DFT results

AlAu2 [Pnma, #62], r2SCAN structure, axes b < a < c
functional: LAK
ballistic conductance per unit area across the (111) plane: 0.543 ×10¹⁵ S/m²

H-saturated Si(100)-2×1 (two H per dimer, one on each Si), band of the C-H stretch of CH2 bonded to two C (mixed with the antisymmetric C-H stretch of CH2 bonded to C and Si; one mode per cell) at the reacting site after the step Si-H* + Si(nPr)Cl3 → Si-Si(nPr)Cl2* + HCl, 1.2 nm² cell
functional: GGA-PBEsol
remark: the product may have lower forms
harm. freq.: 2962 cm⁻¹

zircon (ZrSiO4), oxygen-site fluorine, in its lowest form at each charge
functional: HSE
remark: not checked against measurements
ΔE_f (q = +1, E_F = E_VBM) at a hydrostatic volume change ΔV/V_0 = -1.5%: 25 meV
ΔE_f (q = +1, E_F = E_VBM) at a hydrostatic volume change ΔV/V_0 = +1.5%: -26 meV
strain-induced shift in formation energy under -2% in-plane biaxial strain on (001), q = +1, E_F = E_VBM: 36 meV
strain-induced shift in formation energy under +2% in-plane biaxial strain on (001), q = +1, E_F = E_VBM: -29 meV
change in defect formation energy at -1% strain under uniaxial stress along [100] for charge state +1, most favorable orientation, Fermi level at the VBM: -21 meV
change in defect formation energy at +1% strain under uniaxial stress along [100] for charge state +1, most favorable orientation, Fermi level at the VBM: -39 meV

the third transition state in the aqueous cleavage of the P-O bond of PO(OH)2-OPO(OH)2 (a cluster model of phosphosilicate glass) by HF2⁻, 3 further explicit waters, etchant at 1 mol/L, associative path; at this point: P-O breaks and 3 H transfers
functional: B3LYP-D4/C-PCM
interatomic distance r(P-O) for the bond to the departing group: 1.835 angstrom
imaginary frequency (absolute value): 314 cm⁻¹

amorphous InGaZnO4, Ga atom (neighbours O at 1.80, 1.86, 1.86 and 1.92 Å; nearest metal Ga at 2.72 Å; 2.75 Å from the defect) at an O vacancy (charge +2; the missing O was bonded to 2 Ga and 1 Zn; nearest metals Ga at 1.6 Å, Zn at 1.9 Å, Zn at 2.5 Å, Ga at 2.8 Å and Zn at 3.1 Å)
functional: LAK on r²SCAN geometries
remark: such values missed their lab check; a learned potential made the glass; includes a lasting rearrangement of the glass
quadrupole interaction constant C_Q of the ⁷¹Ga nucleus: 19.1 MHz
EFG tensor asymmetry: 0.69

amorphous In-Ga-Zn oxide (In:Ga:Zn = 2:1:2), O atom (bonded to 1 In and 3 Zn; 3.93 Å from the defect) at interstitial H (charge +1; as a hydroxyl; nearest metals Zn at 2.5 Å, Zn at 2.5 Å, Zn at 2.5 Å, In at 2.6 Å and In at 2.7 Å)
functional: LAK on r²SCAN geometries
remark: such values missed their lab check; a learned potential made the glass; the structure isn't a minimum in HSE06
¹⁷O C_Q: -2.49 MHz

one Ru adatom on Stone-Wales-defective free-standing graphene
functional: rev-vdW-DF2 on r²SCAN+rVV10 geometries
remark: the same calculation in r2SCAN+rVV10 missed its lab check
−ΔE_ads at the most stable site, relative to the free atom: 2.85 eV
saddle-point energy for permeation relative to the free atom: 0.10 eV
energy at the global minimum site vs. adatom on the pristine sheet: -1.02 eV
energy at the through-sheet saddle point with respect to an adatom on the defect-free sheet: 1.93 eV

the gas-phase reaction SiH3Cl → SiHCl + H2
functional: ωB97M-V//PBE0-D3(BJ)
remark: this method missed its lab check on main-group barriers
enthalpy of activation at 298 K for a single step: 261.2 kJ/mol

LaCl3 surface with (10-10) orientation, reaction La* + 3 Cl* + Hhfac(g) → La vacancy + LaCl2(hfac)(g) + HCl(g) at a top La atom (originally bonded to 8 Cl), 1.96 nm² cell
functional: ωB97M-V//r²SCAN+rVV10
remark: r2SCAN+rVV10 missed its lab check on which materials etch
total reaction energy per atom removed: 4.77 eV

amorphous In-Ga-Zn oxide (In:Ga:Zn = 2:1:1), O atom (bonded to 3 In and 1 Ga; 3.69 Å from the defect) at interstitial H (charge +1; as a hydroxyl; nearest metals Ga at 2.5 Å, In at 2.7 Å, In at 3.0 Å, In at 3.3 Å and Zn at 3.5 Å)
functional: LAK on r²SCAN geometries
remark: such values missed their lab check; a learned potential made the glass
¹⁷O C_Q: -3.03 MHz

the reaction CH3CCHCCH3* → CH3CCH* + CH3C* on Al/Ni-terminated NiAl(110)
functional: optB88-vdW//rev-vdW-DF2
remark: not checked against measurements
reaction energy relative to isolated adsorbed species, without coadsorbate interactions: -0.21 eV

bimolecular gas-phase exchange Ga(CH3)3 + Zn(C2H5)2 → Ga(C2H5)(CH3)2 + Zn(C2H5)(CH3)
functional: ωB97M-V//ωB97X-D3(BJ)
remark: not checked against measurements
ΔH of reaction at 298 K: -6.8 kJ/mol
reaction Gibbs energy Δ_rG at 100 °C and 1 bar: -11.9 kJ/mol
reaction Gibbs energy Δ_rG at 200 °C and 1 bar: -13.4 kJ/mol
reaction Gibbs energy Δ_rG at 300 °C and 1 bar: -14.8 kJ/mol
reaction Gibbs energy Δ_rG at 400 °C and 1 bar: -16.3 kJ/mol

Ge4Se3S [P-1, #2], selenium-site carbon, an ordered alloy, on the 2i site with 3 Ge neighbours at a mean 2.57 Å
functional: HSE
remark: may be too deep; a charge may not be stable; a less sure level
E(0/-1) - E_VBM: 0.23 eV
E_CBM - E(0/-1): 1.24 eV

H at the Σ5 (001) twist grain boundary in fcc Rh, interstitial, 1.38 solute atoms per nm²
functional: LAK + Landauer transport
remark: the same calculation in r2SCAN missed its lab check on pure metals' clean boundaries; may not be converged
increase in resistance-area product over the clean boundary: 0.010 fΩ m²
resistance-area product: 0.385 fΩ m²
mean electron reflectance: 48.0 %
Landauer–Büttiker conductance per unit area: 1.247 ×10¹⁵ S/m²

amorphous Al2O3 with 7.2 OH per nm², H2 adsorbed on a full inhibitor layer of (dimethylamino)trimethylsilane (bound by SiMe3(NMe2) + H* → SiC3H9* + C2H7N; 2.7 per nm²), 1.11 nm² cell, gas at 10 Pa
functional: transition-state theory on optB88-vdW//r²SCAN+rVV10
remark: r2SCAN+rVV10 missed its lab check on layers' densities and losses; one patch of a glass that a learned potential made; the slab has a lower form
log10 of the fractional coverage of physisorbed or chemisorbed intact molecules in equilibrium with the gas at 250 °C, not counting reactions: -6.7

bond scission of adsorbed AlHI2 that gives AlHI* and I* on copper (111)
functional: harmonic transition-state theory on r²SCAN+rVV10//rev-vdW-DF2
remark: the same calculation in rev-vdW-DF2 missed its lab check on barriers
log10 of the forward rate constant in s⁻¹ at 200 °C: 12.0
log10 of the forward rate constant in s⁻¹ at 300 °C: 12.1
log10 of the forward rate constant in s⁻¹ at 400 °C: 12.1
log10 of the reactive sticking probability at 300 °C: 0.0

bare TiSi2(001) in the C54 phase, HfCl4 adsorbed on a full inhibitor layer of butanethiol (bound by BuSH → C4H9S* + H*; 5.1 per nm²), 1.57 nm² cell
functional: r²SCAN+rVV10
remark: not checked against measurements; the slab has a lower form
adsorption energy for molecular (undissociated) adsorption, negative if favorable: -0.40 eV

NiSi [Pnma, #62], (100)-oriented surface, MnP-type structure, axes b < a < c, 15.3 Å slab, relaxed in the 1×1 cell, cut between atomic planes 0.87 Å apart, with Ni outermost on one side and Si on the other, on the side cut with Si outermost, for the Ni atom 1.78 Å below the outermost atom
functional: r²SCAN
remark: r2SCAN probably overstates the clean faces' magnetism
vertical shift from the bulk lattice site (positive towards the vacuum): -0.03 angstrom
lateral displacement relative to the bulk-terminated position: 0.02 angstrom
Bader effective charge Q: -0.69 e
minimum Ni-Si distance: 2.223 angstrom

AlMe2(OiPr) adsorbed on Ge(100)-(2×1), with one H on each dimer atom, coverage 0.78 per nm², intact
functional: r²SCAN+rVV10
remark: not checked against measurements; counts from the monomer, though the vapour can be largely dimers; at best metastable, as a reacted form is lower in r2SCAN+rVV10
E_ad (negative values indicate attraction to the surface): -0.62 eV

the aqueous half-reaction [PtCl2(OH)2(H2O)2] + 2 H⁺ + 2 e⁻ ⇌ [PtCl2(H2O)2] + 2 H2O
functional: LC-ωPBE-D3(BJ)/SMD//B3LYP-D4 with no outer waters
remark: the same calculation in ωB97M-V/SMD missed its lab check; the method's mean absolute error on like measurements is 0.44 V
standard reduction potential vs. SHE: 1.23 V

rutile GeO2 [P4_2/mnm, #136], oxygen–germanium divacancy (V_O–V_Ge), charge -1, spin 1/2, about Cs symmetry, nucleus: O with 2 Ge at 1.78 Å, 2.78 Å from the atom with the most spin, mean of 2 alike
functional: r²SCAN on HSE06 geometries
remark: in a test radical the isotropic part was over 25% off the all-electron value
a_iso(¹⁷O): -10.6 MHz
¹⁷O axial hyperfine parameter b with A∥ = a + 2b: -6.64 MHz

amorphous SiO2 with 4.1 OH/nm², methoxo(methyl)bis(methylcyclopentadienyl)hafnium adsorbed on a full inhibitor layer of trimethoxy(propyl)silane (bound by Si(nPr)(OMe)3 + H* → SiC5H13O2* + CH4O; 2.8 per nm²), less one molecule per cell,, 1.45 nm² cell
functional: transition-state theory on HSE06-D3(BJ)//r²SCAN+rVV10
remark: not checked against measurements; one patch of a glass that a learned potential made; the slab has a lower form; with estimated vibrations
Arrhenius activation energy of molecular desorption at 250 °C: 0.79 eV
log10(k_des/s⁻¹) for molecular desorption at 150 °C: 9.3
log10(k_des/s⁻¹) for molecular desorption at 250 °C: 11.1
log10(k_des/s⁻¹) for molecular desorption at 350 °C: 12.3

amorphous HfO2 with 6.7 OH/nm², HfCl4 adsorbed on a full inhibitor layer of butylphosphonic acid (bound by BuPO3H2 + OH* → PC4H10O3* + H2O; 3.3 per nm²), less one molecule per cell,, 1.19 nm² cell
functional: transition-state theory on ωB97M-V//r²SCAN+rVV10
remark: not checked against measurements; one patch of a glass that a learned potential made; with estimated vibrations
Arrhenius activation energy of molecular desorption at 250 °C: 2.07 eV
log10(k_des/s⁻¹) for molecular desorption at 150 °C: -6.5
log10(k_des/s⁻¹) for molecular desorption at 250 °C: -1.7
log10(k_des/s⁻¹) for molecular desorption at 350 °C: 1.5

gas-phase electron-impact dissociative ionization e + SOBr2 → SBr2⁺ + O + 2e
functional: CCSD(T)//ωB97X-D3(BJ)
remark: not checked against measurements
thermochemical onset at 0 K: 13.34 eV

NH3* + O* -> NH2* + OH* step on the Al-terminated θ-CuAl2(001) slab
functional: harmonic transition-state theory on rev-vdW-DF2
remark: this method missed its lab check on barriers
log10 of the forward rate constant in s⁻¹ at 200 °C, per site at unit coverages: 2.7
log10 of the forward rate constant in s⁻¹ at 300 °C, per site at unit coverages: 4.4
log10 of the forward rate constant in s⁻¹ at 400 °C, per site at unit coverages: 5.6
log10 of the reverse rate constant in s⁻¹ at 300 °C, per site at unit coverages: 7.4

gas-phase reaction AlCl2(NiPr2) → AlCl2(NHiPr) + propene
functional: PBE0-D3(BJ)
remark: not checked against measurements
ΔH‡ (298 K), one step: 280.3 kJ/mol
single-step entropy of the transition state relative to the reactants at 298 K and 1 bar: 3 J/(mol K)

the gas-phase dissociative ionization e⁻ + P(O)H2 → P(O)H⁺ + H + 2 e⁻
functional: ωB97M-V//ωB97X-D3(BJ)
remark: not checked against measurements
thermochemical onset at 0 K: 12.28 eV

bare (111)-oriented silver surface, ordered monolayer of the thiol C10H5F17S (R-SH → RS* + ½ H2, R = 1H,1H,2H,2H-perfluorodecyl), 3.47 molecules per nm², 1 per cell
functional: rev-vdW-DF2
remark: not checked against measurements; without the metal adatoms that real thiolates bind
monolayer formation energy per molecule from the uncoated substrate and the vapor (negative values favorable): -1.37 eV
SAM formation energy per area vs the unfunctionalized surface and gas-phase precursor (favorable when negative): -4.8 eV/nm²

5-layer stack of BN in Ab Ca Bc Ab Ba stacking, sites lettered from the bottom, anions in capitals
functional: HSE06 on r²SCAN+rVV10 geometries
remark: not checked against measurements
E_CBM at M w.r.t. the vacuum above the top surface: -1.214 eV
projected weight of the lowest-energy conduction band state on layer 1 from the bottom: 29 %
projected weight of the lowest-energy conduction band state on layer 2 from the bottom: 39 %
projected weight of the lowest-energy conduction band state on layer 3 from the bottom: 23 %
projected weight of the lowest-energy conduction band state on layer 4 from the bottom: 8 %
projected weight of the lowest-energy conduction band state on layer 5 from the bottom: 1 %

gaseous NiCl, name: nickel monochloride
functional: ωB97X-D3(BJ)
r(Ni-Cl): 2.098 angstrom

CoSi [P2_13, #198], neutral silicon vacancy, removed Si referred to the pure element
functional: r²SCAN+rVV10 on rescaled r²SCAN geometries
remark: not checked against measurements
formation enthalpy: 2.90 eV

Al(CH3CH(CH2)CH3)F2 adspecies on the (110) surface of Al/Rh-terminated RhAl
functional: rev-vdW-DF2
smallest bond length between Al of the adsorbate and Rh of the surface: 2.46 angstrom
shortest bond from adsorbate Al to surface Al: 2.86 angstrom
smallest bond length between F of the adsorbate and Al of the surface: 1.91 angstrom
adsorbate Al–C bond length: 1.96 angstrom
longest C–C bond in the adsorbed species: 1.54 angstrom
d_max(Al-F) within the adsorbate: 1.84 angstrom